DFT results

[r2SCAN meta-GGA] CuZn₃ in P6₃/mmc, No. 194: density = 8.189 g/cm³, mean distance to the nearest neighbour = 2.595 Å, lattice constant a = 5.384 Å, lattice constant c = 4.195 Å, mean distance from the Zn site to its 12 nearest neighbours = 2.654 Å
[r2SCAN meta-GGA] In₂GaAsBi₂ in Cm, No. 8: density = 8.274 g/cm³, mean distance to the nearest neighbour = 2.837 Å, lattice constant a = 6.599 Å, lattice constant b = 5.750 Å, lattice constant c = 8.629 Å, β of the conventional cell = 103.8 °
[r2SCAN meta-GGA] TiRu6Rh in Fm-3m: density = 11.43 g/cm³, mean distance to the nearest neighbour = 2.689 Å, lattice constant a = 7.606 Å, mean distance from the Ru site to its 12 nearest neighbours = 2.689 Å
[r2SCAN meta-GGA] In₂B₅N₆P in R3m, No. 160: density = 5.108 g/cm³, mean distance to the nearest neighbour = 1.652 Å, lattice constant a = 2.928 Å, lattice constant c = 52.37 Å, mean distance from the In site to its 4 nearest neighbours = 2.077 Å
[r2SCAN meta-GGA] Sc4CS2 in Cmmm: density = 3.297 g/cm³, mean distance to the nearest neighbour = 2.370 Å, lattice constant a = 7.228 Å, lattice constant b = 10.11 Å, lattice constant c = 3.529 Å, mean distance from the Sc site to its first shell of neighbours = 2.467 Å
[DFT (PBEsol)] SnCu₄Pd in F4̄3m, No. 216: density = 9.867 g/cm³, mean distance to the nearest neighbour = 2.559 Å, lattice constant a = 6.859 Å, mean distance from the Pd site to its 16 nearest neighbours = 2.874 Å
[r2SCAN meta-GGA] NbHfGe₂ in Imm2, No. 44: density = 8.957 g/cm³, mean distance to the nearest neighbour = 2.698 Å, lattice constant a = 3.042 Å, lattice constant b = 3.875 Å, lattice constant c = 13.11 Å, mean distance from the Nb site to its 6 nearest neighbours = 2.712 Å
[r2SCAN+D3(BJ)] Pt₄La₄I₃Br in Cm, No. 8: density = 7.811 g/cm³, mean distance to the nearest neighbour = 2.971 Å, lattice constant a = 24.27 Å, lattice constant b = 4.374 Å, lattice constant c = 7.568 Å, β of the conventional cell = 108.0 °